Formula & Space group & Case & Method & N(E) within ~0.4 eV of E$_F$ [states/eV per atom] \\
\hline
KCu$_4$S$_3$ & P4/mmm & carbon at the sulfur position (4-fold site), 1 in 12 & r2SCAN & 0.449 \\
Ga4AsBi3 & Amm2 & S substituting for As, 1 in 4 & revPBE & 0.167 \\